ZnInAsSe in P-4m2, (001) surface
functional: r²SCAN+rVV10
surface energy: 0.57 J/m2

AlSe$_{3}$Y in Pm, light: 520, lifetime: 1, gap: HSE06, bands: semilocal, shift: -0.23
functional: AMSET (on r²SCAN's bands)
remark: with an input set by hand
mobility of electrons in the cell: 16.2 cm²/(V s)
mobility of holes in the cell: 5.9 cm²/(V s)

inverse perovskite OSnYb$_{3}$
functional: r²SCAN+rVV10
energy of formation: -1.84 eV/atom

Sr2NiCu in P63/mmc
functional: r²SCAN+rVV10
shear modulus: 11 GPa
Young's modulus: 29 GPa

ilmenite-type O$_{3}$TiZn
functional: r2SCAN meta-GGA
density: 5.20 g/cm³
energy above competing phases: 9 meV/atom
cohesive energy: 5.59 eV/atom
measured: density = 5.16 g/cm³

Ir$_{2}$La$_{6}$O in P2$_{1}$/c, (10$\bar{4}$) slab
functional: r2SCAN meta-GGA
remark: perhaps lowered by a distortion
surface energy: 0.81 J/m2

Mg2AlCr3S8 in R-3m
functional: DFT (HSE06)
band gap of the HSE06 run from which G0W0 starts: 2.85 eV

Al$_{5}$FeRh$_{4}$ in P4/mmm
functional: PBEsol+DMFT at 600 K with a fixed double counting
magnetic ions' share of the states at the poorer edge of the gap by DMFT, taken as 0 if there is no gap or a wide band sets it: 0.00 %